## corundum (aluminium oxide), pair made of a Ca atom occupying an Al lattice site and a F atom occupying an O lattice site, charge -1, spin 1/2, about C1 symmetry, nucleus: O with 4 Al at 1.86 to 1.98 Å, 1.91 Å from the atom with the most spin
r2SCAN on HSE06 geometries results
remark: this charge is never the stable one
¹⁷O quadrupolar coupling constant C$_{Q}$: 2.25 MHz
Voronoi atomic spin population ρ: 0.029 electrons

## ordered Hf$_{0.5}$Zr$_{0.5}$O$_{2}$ in #7, pair made of a Ti atom occupying a Hf lattice site and H at an interstitial site, polar orthorhombic phase, Hf and Zr in alternate (001) planes, charge 0, spin 1/2, about C1 symmetry, nucleus: O with 1 Ti at 2.08 Å, 2 Zr at 2.13 to 2.24 Å and 1 Hf at 2.21 Å, 2.08 Å from the atom with the most spin
r2SCAN on HSE06 geometries results
¹⁷O quadrupolar coupling constant C$_{Q}$: -0.83 MHz
Voronoi atomic spin population ρ: 0.017 electrons

## o-hafnium dioxide in #29, pair made of a Sc atom occupying a Hf lattice site and an O vacancy defect, charge +2, spin 1/2, on the O site with 3 Hf at a mean 2.10 Å, about C1 symmetry, nucleus: O with 3 Hf at 2.10 to 2.14 Å, 2.59 Å from the atom with the most spin
r2SCAN on HSE06 geometries results
remark: the electron may be partly the host's own
¹⁷O quadrupolar coupling constant C$_{Q}$: 1.17 MHz
Voronoi atomic spin population ρ: 0.048 electrons

## monoclinic ZrO2 in P21/c, Y on Zr's site next to interstitial H, charge +1, spin 1/2, about C1 symmetry, nucleus: O with 3 Zr at 2.14 to 2.17 Å and 1 O at 2.31 Å, 2.31 Å from the atom with the most spin
r2SCAN on HSE06 geometries results
remark: a lower, rearranged state exists
¹⁷O quadrupolar coupling constant C$_{Q}$: -6.78 MHz
Voronoi atomic spin population ρ: 0.416 electrons